{"compound": "Sn₃TeSe₃S₂", "space_group": "R3", "method": "PBEsol", "formation energy [eV atom⁻¹]": -0.32}
{"compound": "Li₂FeCoO₄", "space_group": "R3̄m", "method": "AM05", "remark": "doubtful: it includes the strain energy of another functional's geometry", "formation energy [eV atom⁻¹]": -1.63}
{"compound": "NaBiTi₂O₆", "space_group": "R3", "method": "LDA", "remark": "doubtful: it includes the strain energy of another functional's geometry", "formation energy [eV atom⁻¹]": -2.74}
{"compound": "Ag₃Au₃Sn₂", "space_group": "R3m", "method": "r²SCAN", "remark": "doubtful: it includes the strain energy of another functional's geometry", "formation energy [eV atom⁻¹]": 0.04}
{"compound": "In₄NPSb₂", "space_group": "R3m", "method": "r²SCAN", "remark": "doubtful: it includes the strain energy of another functional's geometry", "formation energy [eV atom⁻¹]": 0.02}
{"compound": "Al4PAs3", "space_group": "Cm", "method": "AM05", "remark": "doubtful: it includes the strain energy of another functional's geometry", "formation energy [eV atom⁻¹]": -0.42}
{"compound": "ZrCl₄", "space_group": "P2/c", "method": "PBE+D3(BJ)", "formation energy [eV atom⁻¹]": -1.92, "measured": "formation enthalpy = -980.52 kJ/mol, or -2.0325 eV/atom (polycrystal, 298.15 K, chlorination calorimetry)"}
{"compound": "ordered CuSe₀.₅Te₀.₅", "space_group": "P6̄m2", "method": "r²SCAN", "formation energy [eV atom⁻¹]": -0.03}